Simulation summary

[r²SCAN] non-crystalline In–Ga–Zn oxide with [In]:[Ga]:[Zn] = 1:1:4, O atom (bonded to 4 Zn; 3.52 Å from the defect) at an O vacancy holding one H (charge -1; as H on metal; the missing O was bonded to 4 Zn; nearest metals Zn at 1.1 Å, Zn at 1.6 Å, Zn at 2.2 Å, Zn at 3.2 Å and Zn at 3.3 Å) (remark: not checked against measurements; a learned potential made the glass; metals trap two of the electrons, and in HSE06 such forms are almost never as stable as charge +1; includes a lasting rearrangement of the glass; without the cell's charged background, about 0.2 eV higher per unit of positive charge; with the core hole its sign may differ): initial-state O 1s core-level shift (CLS) from the mean O binding energy in the defect-free film = -0.22 eV, O 1s binding energy shift without final-state effects, relative to the same atom in the absence of the defect = -0.14 eV
[DD-PBE0 on HSE06 geometries] β-trisilicon tetranitride, Hf_Si, charge -1, spin 1/2, about Cs symmetry, nucleus: Hf with 5 N at 2.00 to 2.72 Å, part of the defect and with the most spin: net unpaired spin inside the atomic Voronoi polyhedron = 0.379 electrons